Crystal	Space group	System	Functional	Remark	Result
Hf2WAl2Ga	C2/m	-	r2SCAN+SOC	-	density of states N(E) averaged over approximately EF ± 0.2 eV 0.548 states/eV per atom
YGaGe	P63/mmc	on the lattice of YSiGe	OFR2	doubtful	density of states N(E) averaged over approximately EF ± 0.2 eV 0.305 states/eV per atom
C16H6N4O4	P21, #4	at 1.5 gigapascals	PBE0	-	calculated bandgap 2.5 eV
AuInTe2	I-42d	-	PBEsol	-	isotropic shear modulus μ (Hill approximation) 15.93 GPa; E_VRH 43.23 GPa; elastic stiffness coefficient c11 63.02 GPa; elastic stiffness coefficient c12 43.98 GPa; elastic stiffness coefficient c13 44.16 GPa; elastic stiffness coefficient c33 62.60 GPa
Gd2BaSe3	C2/m, #12	+1.6% (100) biaxial strain	PBEsol	-	maximum distance from Ba to its first-shell neighbors 3.218 Å; relative change in the (100) interplanar spacing -1.448 %
Al4SnSb2Se	I-42m	on the lattice of Ga4SnSb2Se	MACE-MPA-0 (machine-learned potential)	-	elastic stiffness coefficient c44 26.38 GPa; νH 0.313; longitudinal sound speed in the polycrystalline material 4.461 km/s; speed of sound (shear waves, polycrystal) 2.328 km/s; elastic-constant Debye temperature TD 252.8 K
RhCdSi2	P4/nmm, #129	-	r2SCAN+SOC	-	formation energy from the elements -0.2 eV atom⁻¹
SnNi2La2SiP2	P4mm, #99	-	PET-OMat-S (machine-learned potential)	-	lowest q = 0 optical phonon frequency ν_opt (minus sign if imaginary) 56.58 cm^-1
ZrTeSe	P-3m1	-	r2SCAN+rVV10	-	ρ 5.813 g/cm3; mean NN distance 2.782 Å; cell length a 3.887 Å; unit cell dimension c 26.00 Å; mean distance between the zirconium site and the 6 closest atoms 2.801 Å
C8H6N2O2S4	P-1, #2	-	HSE06+D3	-	calculated lowest direct band-gap energy E_dir 2.049 eV
AgC4N3	Ima2, #46	at 2 gigapascals	HSE06+D3(BJ)	-	calculated bandgap 4.6 eV
Mo6NbTa5	Immm, #71	-	r2SCAN	-	maximum distance from Mo to its first-shell neighbors 2.793 Å